Simulation summary

r2SCAN predicts that Ni at the Co position (site 4 of 4) in TiTa$_{2}$Co$_{9}$ (No. 123) (x_Ni = 11.1%) has an electronic DOS in a window of about ±0.4 eV centered on the Fermi energy of 0.863 states/eV per atom. PBE predicts that a (10-10) film of YAuSn (about 8 Å thick, with Ga for the outermost Sn) has an electronic DOS in a window of about ±0.2 eV centered on the Fermi energy of 0.569 states/eV per atom.